HSE06 on r2SCAN+rVV10 geometries predicts that layered hexagonal phase of ZnO containing sodium at 8.33% and aluminum at 8.33% of the cation sites, constrained to stay flat (zero stress, one Zn<sub>40</sub>Na<sub>4</sub>Al<sub>4</sub>O<sub>48</sub> special quasirandom structure (SQS)) (remark: this method missed its lab check) has a computed E<sub>g</sub> (counting any defect levels) of 2.65 eV.
harmonic transition-state theory on rev-vdW-DF2 predicts that RhCl(PF₃)₂(ads) → Rh(PF₃)₂(ads) + Cl(ads) on Rh(111) at a Zn precoverage of 15.9 nm⁻² (1.57 nm² cell) (remark: this method missed its lab check on clean surfaces' barriers; may be too fast, as any rise to the separated fragments isn't counted) has a reactive sticking coefficient at 300 °C (log10) of 0.0.
r2SCAN on HSE06 geometries gives the C-Ti pair (CN–TiAl) in wurtzite AlN (P6<sub>3</sub>mc) (charge -1, spin 1/2, about Cs symmetry, nucleus: Al with 4 N at 1.87 to 1.90 Å, 3.03 Å from the atom with the most spin, mean of 2 alike) a ²⁷Al C<sub>Q</sub> of 1.36 MHz and a ∫(ρ↑ − ρ↓) dV over the atom's Voronoi cell of 0.005 electrons.
rev-vdW-DF2 with HSE06 band edges gives Te on Se's site in MgZn7Se8 (F-43m) (an ordered alloy, on the 16e site with 4 Zn neighbours at a mean 2.47 Å, with the pure elements as reservoirs) (remark: not checked against measurements) a midgap formation energy of 0.72 eV and a most stable charge state with the Fermi level at midgap of 0.00 e.
r2SCAN with HSE06 band edges predicts that a substitutional N impurity at the Se site (NSe) in MgZn<sub>3</sub>Se<sub>4</sub> (P-43m) (atomically ordered alloy) (remark: a further charge may be stable; this method missed its lab check) has a highest stable charge state of 0.00 e and a lowest stable charge state of -1 e.
DFT-r2SCAN gives an In atom (bonded to 6 O; 3.97 Å from the defect) at an O vacancy holding one H (charge +1; as H on metal; the missing O was bonded to 2 In and 1 Ga; nearest metals In at 2.1 Å, In at 2.3 Å, Ga at 2.7 Å, Zn at 3.0 Å and Ga at 3.2 Å) in amorphous InGaZnO_x (In/Ga/Zn molar ratio 2/1/3) (remark: not checked against measurements; a learned potential made the glass; includes a lasting rearrangement of the glass; without the cell's charged background, about 0.2 eV higher per unit of positive charge; with the core hole its sign may differ) an In 1s binding energy shift without final-state effects, relative to the In average in the defect-free film of 0.19 eV and an In 1s BE shift (initial state only, same atom, defective minus pristine) of 0.05 eV.
transition-state theory on RPBE gives a single W adatom on the Ru(0001) surface alloy with 25 at.% Ge in the outermost layer (remark: not checked against measurements; the added element's arrangement is assumed; the prefactor is assumed, and may be tenfold off) a surface exchange rate per path for the adatom at 25 °C of 0.00094 s⁻¹, a surface exchange rate per path for the adatom at 100 °C of 1.8 s⁻¹, a surface exchange rate per path for the adatom at 250 °C of 10000 s⁻¹ and a surface exchange rate per path for the adatom at 400 °C of 1.4e+06 s⁻¹.
HSE06 on r2SCAN geometries predicts that Br-doped cubic ZnS (F-43m) with 6.25% of the S sites substituted (1.6×10²¹ cm⁻³) (periodically repeated neutral dopants, lattice constants fixed at the undoped r2SCAN values, no SOC) (remark: not checked against measurements; the sampled k-points may miss some valleys) has an E<sub>F</sub> relative to the CB edge (undoped host, equal number of excess electrons, jellium countercharge) of 1.279 eV.